DFT results

r²SCAN+rVV10 run on Tl2PdAs4Se6S2 (space group P-1) finished: lattice thermal conductivity in its best direction at 300 K by the Boltzmann equation in r2SCAN = 0.67 W/(m K)